First-principles data

[AM05] HfSiC2 [Cm] (remark: doubtful: it includes the strain energy of another functional's geometry): enthalpy of formation = -0.06 eV per atom
[DFT-PBE] KAgTe (potassium silver telluride) [P4/nmm] (remark: doubtful: it includes the strain energy of another functional's geometry): enthalpy of formation = -0.61 eV per atom
[PW91] Nb3N5 [Cmcm] (remark: doubtful: it includes the strain energy of another functional's geometry): enthalpy of formation = -1.14 eV per atom
[rev-vdW-DF2] GeSb2Se2Te2 [R3m], freestanding sheet, layer count 1: enthalpy of formation = -0.11 eV per atom